RPBE gives tetragonal NbAl₃ (niobium trialuminide) (space group I4/mmm, tetragonal) (D022 structure, in compression along [100], other stresses relaxed) a compressive load per unit instantaneous area at 0.8% axial shortening of 1.61 GPa, a compressive load per unit instantaneous area at 2% axial shortening of 4.06 GPa, a compressive load per unit instantaneous area at 4% axial shortening of 8.21 GPa, a compressive load per unit instantaneous area at 6% axial shortening of 12.3 GPa, a compressive load per unit instantaneous area at 8% axial shortening of 16.1 GPa and a compressive load per unit instantaneous area at 10% axial shortening of 19.3 GPa.